Computed values

| crystal | case | functional | remark | result |
|---|---|---|---|---|
| polar o-HfO₂ (110) (bulk Pmn2_1, free-standing slab, 8 cation layers) | indexed on a 3.4 × 5.1 × 3.8 Å cell, bare | r²SCAN+rVV10 | not checked against measurements | average nearest-neighbour bond length in cation plane 1 counted inwards from the surface (mean of upper and lower faces) 2.114 Å; average nearest-neighbour bond length in cation plane 2 counted inwards from the surface (mean of upper and lower faces) 2.126 Å; average nearest-neighbour bond length in cation plane 3 counted inwards from the surface (mean of upper and lower faces) 2.128 Å; average nearest-neighbour bond length in cation plane 4 counted inwards from the surface (mean of upper and lower faces) 2.127 Å |
| free-standing (110) film of 10 cation layers cut from zinc blende (F-43m) AlN | indexed on a 4.4 × 4.4 × 4.4 Å cell, 2×2 cell, with 3 HF taken up on each face per 54 Å² cell | r²SCAN+rVV10 | not checked against measurements | average nearest-neighbour bond length in cation plane 1 counted inwards from the surface (mean of upper and lower faces) 1.803 Å; average nearest-neighbour bond length in cation plane 2 counted inwards from the surface (mean of upper and lower faces) 1.884 Å; average nearest-neighbour bond length in cation plane 3 counted inwards from the surface (mean of upper and lower faces) 1.891 Å; average nearest-neighbour bond length in cation plane 4 counted inwards from the surface (mean of upper and lower faces) 1.889 Å; average nearest-neighbour bond length in cation plane 5 counted inwards from the surface (mean of upper and lower faces) 1.889 Å |